crystal	functional	remark	shortest bond from adsorbate Mo to surface N [Å]	shortest bond from adsorbate Mo to surface Mo [Å]	shortest bond from adsorbate F to surface Mo [Å]	shortest bond from adsorbate P to surface Mo [Å]	shortest bond from adsorbate N to surface Mo [Å]	Mo-P bond length within the adsorbate [Å]
Mo(NH)(PF3) adsorbed on the Mo/N-terminated (001) surface of β-Mo2N	rev-vdW-DF2	some starts fell apart, so it may be short-lived	2.03	2.54	2.27	3.00	2.19	2.31